Simulation summary

rhombohedral KRb3BeP2 (space group R3m)
functional: HSE06
remark: doubtful: it includes the strain energy of another functional's geometry
ΔH_mix relative to Rb4BeP2 (R-3m) and K4BeP2 (R-3m): 5.844 meV atom⁻¹